Relaxed structures from a DFT study of Si3H8 adsorbed on Ni/Si-terminated NiSi(111) precovered with 1.9 dmap per nm²

They can include metastable forms and reference structures, such as a clean host or a free molecule. Learned potentials proposed many of the starting structures, and made any amorphous part.

A slab (C15H44N3Ni56O3Si67), relaxed in rev-vdW-DF2 with the first 68 atoms held:
188
Lattice="12.7812 0 0 -2.3901 12.0786 0 0 0 35" pbc="T T F"
Si 12.391 1.375 6
Si 5.402 4.395 6
Si 11.195 7.415 6
Si 4.207 10.434 6
Ni 7.761 0.351 6.214
Ni 0.773 3.371 6.214
Ni 6.566 6.391 6.214
Ni -0.422 9.41 6.214
Si 2.795 2.331 6.349
Si 8.588 5.351 6.349
Si 1.6 8.37 6.349
Si 7.393 11.39 6.349
Si 8.068 2.721 6.425
Si 1.08 5.741 6.425
Si 6.873 8.76 6.425
Si -0.115 11.78 6.425
Ni 10.09 1.681 6.56
Ni 3.102 4.701 6.56
Ni 8.895 7.721 6.56
Ni 1.907 10.74 6.56
Si 5.46 0.657 6.774
Si 11.253 3.677 6.774
Si 4.265 6.697 6.774
Si 10.058 9.716 6.774
Ni 4.741 2.824 7.511
Ni 10.534 5.844 7.511
Ni 3.546 8.863 7.511
Ni 9.339 11.883 7.511
Ni 1.213 1.257 7.78
Ni 7.007 4.277 7.78
Ni 0.018 7.296 7.78
Ni 5.811 10.316 7.78
Si 7.483 0.404 8.517
Si 0.494 3.424 8.517
Si 6.288 6.443 8.517
Si -0.701 9.463 8.517
Ni 8.646 2.4 8.731
Ni 1.658 5.42 8.731
Ni 7.451 8.439 8.731
Ni 0.463 11.459 8.731
Si 10.668 1.36 8.866
Si 3.16 1.75 8.942
Si 3.68 4.379 8.866
Si 8.953 4.77 8.942
Si 9.473 7.399 8.866
Si 1.965 7.789 8.942
Si 2.485 10.419 8.866
Si 7.758 10.809 8.942
Ni 5.182 0.71 9.077
Ni 10.975 3.73 9.077
Ni 3.987 6.749 9.077
Ni 9.78 9.769 9.077
Si 6.345 2.706 9.291
Si -0.643 5.725 9.291
Si 5.15 8.745 9.291
Si -1.838 11.765 9.291
Ni -0.167 1.853 10.028
Ni 5.627 4.873 10.028
Ni -1.362 7.892 10.028
Ni 4.432 10.912 10.028
Ni 9.087 0.286 10.296
Ni 2.099 3.305 10.296
Ni 7.892 6.325 10.296
Ni 0.903 9.345 10.296
Si 8.368 2.453 11.033
Si 1.38 5.472 11.033
Si 7.173 8.492 11.033
Si 0.185 11.512 11.033
Ni 3.73 1.426 11.216
Ni 2.545 7.484 11.237
Ni 9.522 4.471 11.264
Ni 8.327 10.506 11.273
Si 5.775 0.388 11.417
Si 11.037 0.784 11.44
Si 11.53 3.384 11.422
Si 4.573 6.412 11.427
Si 9.83 6.839 11.435
Si 10.341 9.432 11.43
Si 2.843 9.861 11.447
Si 4.024 3.806 11.489
Ni -0.942 5.746 11.539
Ni -2.12 11.777 11.548
Ni 6.053 2.753 11.576
Ni 4.861 8.787 11.573
Si 0.259 7.742 11.75
Si 1.436 1.731 11.79
Si 7.225 4.741 11.762
Si 6.036 10.779 11.771
Ni 7.702 0.905 12.62
Ni 6.506 6.941 12.612
Ni 0.64 3.921 12.654
Ni -0.549 9.961 12.72
Ni 1.762 11.438 12.817
Ni 9.959 2.3 12.862
Ni 2.951 5.385 12.851
Ni 8.76 8.342 12.886
Ni 11.569 0.371 13.635
Si 3.418 1.42 13.602
Si 9.169 4.33 13.623
Ni 10.338 6.41 13.63
Si 2.23 7.466 13.605
Ni 4.517 3.517 13.719
Ni 3.333 9.55 13.654
Si 7.969 10.37 13.651
Si -0.422 5.501 13.849
Si -1.497 11.653 13.838
Si 6.43 2.381 13.924
Ni -0.086 7.704 13.925
Si 5.252 8.43 13.918
Ni 1.082 1.755 13.995
Ni 6.83 4.649 13.951
Si 4.895 5.88 14.031
Ni 5.639 10.697 13.958
Si 3.692 11.909 14.012
Si 10.672 8.717 14.054
Si 9.384 0.507 14.232
Si 11.794 2.689 14.166
Si 8.162 6.537 14.242
Si 2.33 3.628 14.285
Si 1.147 9.724 14.26
O 10.574 9.237 15.666
O 11.331 3.119 15.753
O 0.98 10.031 15.897
H 8.564 9.34 16.053
H 11.434 0.306 16.217
H 8.897 2.85 16.159
H 0.316 7.61 16.18
N 9.395 0.812 16.336
N 8.157 6.766 16.342
H 7.511 1.753 16.406
H 10.244 6.953 16.438
H 6.786 8.399 16.38
H 7.374 4.804 16.518
H 1.881 5.676 16.479
H 6.055 6.785 16.536
H 2.552 8.807 16.466
C 9.497 8.982 16.543
H 5.43 11.476 16.528
H 9.164 4.926 16.584
C 8.546 1.968 16.703
H 7.071 10.811 16.733
H 0.668 1.581 16.754
C 6.91 7.408 16.834
C 10.804 0.951 16.854
C 11.42 2.352 16.945
C 8.221 5.39 16.904
C 9.371 7.477 16.859
C 1.601 9.195 16.882
C 6.424 11.668 16.955
H 3.068 6.872 17.072
C 0.645 8.033 17.171
C 0.078 2.206 17.443
C 2.24 6.22 17.385
H 0.555 3.194 17.489
H -0.385 5.584 17.633
H -0.261 8.45 17.639
H 9.995 10.815 17.573
H 10.853 2.935 17.697
H 8.587 2.137 17.794
C 9.746 9.777 17.821
H 10.811 0.543 17.88
H 6.948 7.491 17.935
H 2.612 10.836 17.864
H 8.184 5.448 18.005
N 1.182 6.992 18.031
H 9.37 7.328 17.954
H 6.354 11.814 18.047
H 2.635 5.477 18.094
C 1.899 10.035 18.111
H 0.103 1.752 18.447
H 10.595 9.351 18.377
C 0.115 6.108 18.481
H 8.86 9.757 18.476
H 0.972 10.501 18.482
H 2.32 9.401 18.905
H -0.644 6.689 19.027
H 0.525 5.345 19.16
H 5.194 0.141 20.445
H 3.04 0.011 21.562
Si 2.12 11.88 21.729
H 2.365 10.439 22.039
H 5.075 2.579 23.163
Si 5.313 1.136 23.483
H 6.79 0.939 23.622
H 2.791 0.784 25.389
Si 4.268 0.606 25.514
H 2.154 11.262 25.874
H 4.763 1.482 26.616

A slab (C15H44N3Ni56O3Si67), relaxed in rev-vdW-DF2 with the first 68 atoms held:
188
Lattice="12.7812 0 0 -2.3901 12.0786 0 0 0 35" pbc="T T F"
Si 12.391 1.375 6
Si 5.402 4.395 6
Si 11.195 7.415 6
Si 4.207 10.434 6
Ni 7.761 0.351 6.214
Ni 0.773 3.371 6.214
Ni 6.566 6.391 6.214
Ni -0.422 9.41 6.214
Si 2.795 2.331 6.349
Si 8.588 5.351 6.349
Si 1.6 8.37 6.349
Si 7.393 11.39 6.349
Si 8.068 2.721 6.425
Si 1.08 5.741 6.425
Si 6.873 8.76 6.425
Si -0.115 11.78 6.425
Ni 10.09 1.681 6.56
Ni 3.102 4.701 6.56
Ni 8.895 7.721 6.56
Ni 1.907 10.74 6.56
Si 5.46 0.657 6.774
Si 11.253 3.677 6.774
Si 4.265 6.697 6.774
Si 10.058 9.716 6.774
Ni 4.741 2.824 7.511
Ni 10.534 5.844 7.511
Ni 3.546 8.863 7.511
Ni 9.339 11.883 7.511
Ni 1.213 1.257 7.78
Ni 7.007 4.277 7.78
Ni 0.018 7.296 7.78
Ni 5.811 10.316 7.78
Si 7.483 0.404 8.517
Si 0.494 3.424 8.517
Si 6.288 6.443 8.517
Si -0.701 9.463 8.517
Ni 8.646 2.4 8.731
Ni 1.658 5.42 8.731
Ni 7.451 8.439 8.731
Ni 0.463 11.459 8.731
Si 10.668 1.36 8.866
Si 3.16 1.75 8.942
Si 3.68 4.379 8.866
Si 8.953 4.77 8.942
Si 9.473 7.399 8.866
Si 1.965 7.789 8.942
Si 2.485 10.419 8.866
Si 7.758 10.809 8.942
Ni 5.182 0.71 9.077
Ni 10.975 3.73 9.077
Ni 3.987 6.749 9.077
Ni 9.78 9.769 9.077
Si 6.345 2.706 9.291
Si -0.643 5.725 9.291
Si 5.15 8.745 9.291
Si -1.838 11.765 9.291
Ni -0.167 1.853 10.028
Ni 5.627 4.873 10.028
Ni -1.362 7.892 10.028
Ni 4.432 10.912 10.028
Ni 9.087 0.286 10.296
Ni 2.099 3.305 10.296
Ni 7.892 6.325 10.296
Ni 0.903 9.345 10.296
Si 8.368 2.453 11.033
Si 1.38 5.472 11.033
Si 7.173 8.492 11.033
Si 0.185 11.512 11.033
Ni 2.537 7.459 11.226
Ni 3.727 1.449 11.28
Ni 9.527 4.469 11.256
Ni 8.307 10.51 11.259
Si 5.75 0.364 11.423
Si 11.559 3.406 11.42
Si 4.037 3.824 11.418
Si 4.56 6.417 11.421
Si 10.323 9.433 11.403
Si 11.019 0.797 11.465
Si 9.824 6.838 11.472
Ni 4.856 8.77 11.549
Si 2.837 9.836 11.483
Ni 6.055 2.732 11.552
Ni -0.933 5.77 11.584
Ni -2.139 11.804 11.58
Si 7.241 4.737 11.745
Si 1.426 1.72 11.762
Si 0.26 7.76 11.79
Si 6.02 10.785 11.771
Ni -0.498 9.94 12.5
Ni 0.716 3.909 12.635
Ni 7.654 0.919 12.666
Ni 6.404 6.945 12.746
Ni 9.938 2.349 12.842
Ni 2.96 5.347 12.846
Ni 8.732 8.407 12.861
Ni 1.755 11.38 12.893
Si 3.37 1.349 13.643
Ni 4.501 3.416 13.597
Si 9.18 4.394 13.644
Si 2.239 7.378 13.638
Si 7.93 10.465 13.64
Ni 11.478 0.444 13.691
Ni 10.296 6.496 13.7
Ni 3.328 9.493 13.698
Ni 1.051 1.565 13.938
Si 6.458 2.426 13.861
Ni 6.853 4.651 13.909
Si -0.554 5.369 13.928
Si 5.376 8.61 13.853
Ni 5.611 10.803 13.945
Si -1.768 11.371 13.946
Si 11.893 2.784 13.979
Ni -0.145 7.622 13.978
Si 10.73 8.873 13.968
Si 4.804 5.691 14.112
Si 3.605 11.863 14.136
Si 8.11 6.619 14.241
Si 1.074 9.523 14.184
Si 9.297 0.647 14.324
Si 2.342 3.584 14.288
O 4.661 6.053 15.772
O 2.322 3.853 15.934
O 9.133 1.028 15.971
H 7.265 1.896 16.031
H 6.431 5.007 16.044
H 0.48 4.779 16.135
H 8 9.127 16.129
N 7.992 7.013 16.307
H 9.619 8.377 16.295
H 6.07 7.864 16.424
H 3.346 9.84 16.445
N 3.379 11.957 16.397
H 3.908 0.86 16.484
H 5.298 1.958 16.506
H 1.742 10.618 16.512
H 5.319 11.178 16.461
C 5.78 5.736 16.596
H 9.847 6.055 16.606
C 8.576 8.342 16.635
C 7.903 1.247 16.667
H 10.403 2.924 16.654
H 8.436 4.974 16.727
C 1.306 4.414 16.777
C 4.927 0.994 16.876
H 11.365 4.406 16.897
H 2.388 6.285 16.891
C 6.599 7.005 16.866
C 2.782 10.688 16.859
C 4.766 12.009 16.935
H 11.435 0.767 16.97
C 8.817 5.973 16.978
N -0.349 2.607 17.071
C 11.212 3.374 17.245
H 0.408 0.661 17.297
C 12.272 1.231 17.515
H 4.675 4.194 17.619
C 1.853 5.598 17.559
C 0.777 3.297 17.681
H 8.54 8.491 17.728
H 1.603 2.586 17.848
H 8.582 2.99 17.781
C 5.311 5.054 17.872
H 4.893 1 17.981
C 8.179 1.988 17.968
H 1.016 6.134 18.035
H 6.698 7.184 17.953
H 2.802 10.65 17.964
H 4.714 11.811 18.024
H 8.789 6.128 18.07
H 10.904 3.41 18.318
H 2.541 5.265 18.349
H 7.245 2.093 18.54
H 6.177 4.708 18.458
H 4.727 5.749 18.495
H 12.059 1.17 18.609
H 8.904 1.432 18.583
H 0.488 3.71 18.678
H 10.583 5.735 20.064
H -0.012 6.393 20.883
Si 11.328 6.257 21.253
H 10.79 7.61 21.587
H 11.672 3.487 22.764
Si 11.085 4.823 23.094
H 9.628 4.624 23.373
H 0.809 5.884 24.743
Si -0.649 5.693 25.002
H -1.244 7.018 25.35
H -0.809 4.777 26.17
